First-principles data

With transition-state theory on optB88-vdW//r2SCAN+rVV10, we obtain for H2O adsorbed on a full inhibitor layer of acetic acid (bound by AcOH → C2H3O2* + ½ H2; 7.6 per nm²) on Ru (0001), bare (10 Pa gas pressure, 1.57 nm² cell) (remark: r2SCAN+rVV10 missed its lab check on layers' densities and losses; includes a rearrangement of the surface) a log10(equilibrium coverage) of the molecularly adsorbed species at 250 °C, as a fraction of sites and with reactions neglected of -9.4.